First-principles data

The vacancy-Hf pair (V_Al–Hf_Al) in wurtzite aluminum nitride (space group #186) (charge +1, spin 3/2, about Cs symmetry, nucleus: N with 3 Al at 1.89 to 1.94 Å, 3.54 Å from the atom with the most spin) was studied in r2SCAN on HSE06 geometries (remark: the ground state is unsure), where its C_Q(¹⁴N) equals 4.92 MHz and its Voronoi spin population of the atom equals 0.771 electrons.